First-principles data

Within DD-PBE0 on HSE06 geometries, B on Al's site next to O on N's site in wurtzite AlN (P63mc) (charge 0, spin 1/2, about Cs symmetry, nucleus: Al with 4 N at 1.87 to 1.90 Å, 4.82 Å from the atom with the most spin, mean of 2 alike) is found to have a ²⁷Al quadrupolar coupling constant of 2.26 MHz and a site spin magnetisation (Voronoi-cell integration) of 0.005 electrons.